Simulation summary

1. MoTeSe (space group Pnma): DFT-r2SCAN magnetic moment 0.00 μB per atom
2. Zn₂Ga (space group P-6m2, #187): DFT-r2SCAN magnetic moment 0.00 μB per atom
3. CsLiWO4 (space group I-4): DFT-r2SCAN magnetic moment 0.00 μB per atom
4. TiTaCN (space group R3m, #160): DFT-r2SCAN magnetic moment 0.00 μB per atom
5. Na₇Pd₄As (space group P3m1, #156): DFT-PBEsol magnetic moment 0.00 μB per atom
6. KCdScTe₃ (space group Cmcm, #63): DFT-PBEsol magnetic moment 0.00 μB per atom
7. BaPdH₄ (space group Immm, #71): r2SCAN+rVV10 magnetic moment 0.00 μB per atom
8. AlVO₄ (space group P-1, #2): DFT-r2SCAN magnetic moment 0.00 μB per atom
9. RhPdH₂ (space group R-3m, #166): DFT-r2SCAN magnetic moment 0.11 μB per atom
10. Li2IrC (space group Immm): DFT-r2SCAN magnetic moment 0.00 μB per atom
11. Li₂CaMgCl₆ (space group C2/c, #15): DFT-r2SCAN magnetic moment 0.00 μB per atom
12. RaIn₂Ga₂ (space group I4/mmm, #139): DFT-r2SCAN magnetic moment 0.00 μB per atom
13. NbCd3 (space group Pm-3m): DFT-r2SCAN magnetic moment 0.00 μB per atom
14. η-TiNi3 (space group P63/mmc): DFT-r2SCAN magnetic moment 0.00 μB per atom
15. ZrTiO4 (space group P21212): DFT-r2SCAN magnetic moment 0.00 μB per atom
16. Cd(IO₃)₂ (space group P3, #143): DFT-r2SCAN magnetic moment 0.00 μB per atom